DFT results

amorphous In-Zn oxide (In:Zn = 1:1), O atom (of those within 4 Å) whose 1s level changes most at an O vacancy (charge 0) by r2SCAN with half a core hole (remark: such values missed their lab check; a learned potential made the glass; some sites may ionize in a larger cell; some sites aren't minima in HSE06; some sites include a lasting rearrangement of the glass) → centroid of the O K-edge absorption (over 528 to 548 eV, with 1 eV broadening, calibrated to ZnO's measured peak, mean over the 3 sites where it's bonded to 3 In and 1 Zn) 538.54 eV, centroid of the O K-edge absorption (over 528 to 548 eV, with 1 eV broadening, calibrated to ZnO's measured peak, mean over the 7 sites where it's bonded to 1 In and 3 Zn) 538.64 eV, shift of the onset of the O K-edge absorption (relative to the same atom without the defect, mean over 25 sites) -0.30 eV, shift of the onset of the O K-edge absorption (relative to the same atom without the defect, lowest of 25 sites) -0.75 eV, shift of the onset of the O K-edge absorption (relative to the same atom without the defect, highest of 25 sites) 0.33 eV, scatter (1σ) of the shift of the onset of the O K-edge absorption (over 25 sites) 0.27 eV
amorphous 4:1:1 indium-gallium-zinc oxide, random O atom, undefected by LAK with a full core hole on r2SCAN geometries (remark: such values missed their lab check; a learned potential made the glass) → centroid of the O K-edge absorption (over 528 to 548 eV, with 1 eV broadening, calibrated to ZnO's measured peak, mean over the 3 sites where it's bonded to 2 In and 2 Zn) 538.32 eV, centroid of the O K-edge absorption (over 528 to 548 eV, with 1 eV broadening, calibrated to ZnO's measured peak, mean over the 6 sites where it's bonded to 3 In) 538.06 eV, centroid of the O K-edge absorption (over 528 to 548 eV, with 1 eV broadening, calibrated to ZnO's measured peak, mean over the 4 sites where it's bonded to 3 In and 1 Ga) 538.50 eV, centroid of the O K-edge absorption (over 528 to 548 eV, with 1 eV broadening, calibrated to ZnO's measured peak, mean over the 12 sites where it's bonded to 3 In and 1 Zn) 538.23 eV, centroid of the O K-edge absorption (over 528 to 548 eV, with 1 eV broadening, calibrated to ZnO's measured peak, mean over the 8 sites where it's bonded to 4 In) 538.12 eV, centroid of the O K-edge absorption (over 528 to 548 eV, with 1 eV broadening, calibrated to ZnO's measured peak, mean over the 3 sites where it's bonded to 1 In, 1 Ga and 1 Zn) 538.63 eV